BiSBr, sheet, -1.5% equibiaxial in-plane strain | DFT (PBE) | mean electron effective mass: 0.16 electron masses
InI (space group Cmcm, No. 63) | rev-vdW-DF2 | mean electron effective mass: 0.23 electron masses
ordered KLi$_{4}$Ta$_{0.5}$Nb$_{0.5}$O$_{5}$ (space group P1, No. 1), (010) in-plane biaxial strain of -0.8% | DFT-LDA (remark: doubtful) | mean electron effective mass: 6.57 electron masses
HfSiC$_{2}$ (space group P3m1, No. 156) | optB88-vdW | mean electron effective mass: 0.61 electron masses
ordered CdS$_{0.125}$Se$_{0.875}$ (space group Pm, No. 6), applied [100]–[001] shear of +4.5% | DFT (PBE) | mean electron effective mass: 0.08 electron masses
CuHgSBr (space group Pmma, No. 51), (100) in-plane biaxial strain of +2% | DFT-LDA | mean electron effective mass: 0.31 electron masses
matlockite PbFCl | DFT (PBEsol) | mean electron effective mass: 0.44 electron masses
SnO, sheet, uniaxial ΔL/L$_{0}$ = +4% along the in-plane direction orthogonal to a shortest lattice vector | rSCAN (remark: doubtful: it relaxed to a cell whose proportions differ from the given one's by over 8%) | mean electron effective mass: 0.54 electron masses
YIn2Ga9N12 (space group P1), +1.5% biaxial strain in the (010) plane | DFT (PBE) | mean electron effective mass: 0.12 electron masses
ordered Si$_{0.25}$Ge$_{0.75}$O$_{2}$ (space group C2, No. 5) | DFT-LDA | mean electron effective mass: 0.52 electron masses
Na$_{2}$Zn$_{2}$O$_{3}$ (space group P4$_{3}$2$_{1}$2, No. 96), (100) in-plane biaxial strain of +1% | DFT-LDA | mean electron effective mass: 0.24 electron masses
ordered Ga$_{0.5}$Al$_{0.5}$As (space group Cm, No. 8), (001) in-plane biaxial strain of +2% | DFT-LDA | mean electron effective mass: 0.05 electron masses